DFT results

HSE gives CaAgSb (P63mc) a computed band gap of 0.58 eV. mBEEF gives Ca3MgCdAl (I4/mmm) a computed band gap of 0.00 eV. rev-vdW-DF2 gives AlSiS (R-3m) (at 4 GPa) a computed band gap of 0.70 eV. HSE gives CdZn4Se4Te (Cm) a computed band gap of 1.80 eV. HSE gives WSi2C3 (Imm2) (+1.5% uniaxial strain along [001]) a computed band gap of 0.00 eV. GGA-PBEsol gives HfPtPdCu (I-4m2) (+2.4% biaxial strain in the (001) plane, other dimensions held) a computed band gap of 0.00 eV. HSE03 predicts that B3P2Sb (Imm2) has a computed band gap of 1.01 eV. r²SCAN predicts that ScRuNiIn (F-43m) has a computed band gap of 0.00 eV. r²SCAN gives Li3Tl (Fm-3m) (+1% biaxial strain in the (111) plane, other dimensions held) a computed band gap of 0.00 eV. PBEsol+U gives Mg3Zn2Se5 (R-3m) a computed band gap of 0.62 eV. GGA-PBEsol gives Pb2Hg2Zn3Te7 (R3m) a computed band gap of 0.56 eV. B1WC gives InAlBP3 (Pmn21) a computed band gap of 1.31 eV.